{"compound": "RhCl2* dissociation to RhCl* + Cl* on CO/Rh(211) with 5.6 CO species/nm²", "system": "cell cross-section 1.07 nm^2", "method": "rev-vdW-DF2", "Rh-Cl distance in the transition state (breaking bond) [Å]": 2.85, "magnitude of the transition state's imaginary frequency (rigid slab) [cm-1]": 100, "net Bader charge on the adsorbate in the transition state [e]": -0.45, "zero-point correction to the forward barrier [eV]": -0.01}
{"compound": "the reaction RhCl* + H* → Rh* + HCl* on Si-terminated MnP-type RhSi(011) (axes b < a < c)", "method": "rev-vdW-DF2", "Rh-Cl distance in the transition state (breaking bond) [Å]": 4.25, "Cl-H distance in the transition state (forming bond) [Å]": 1.32, "magnitude of the transition state's imaginary frequency (rigid slab) [cm-1]": 46, "net Bader charge on the adsorbate in the transition state [e]": -0.68, "zero-point correction to the forward barrier [eV]": -0.04}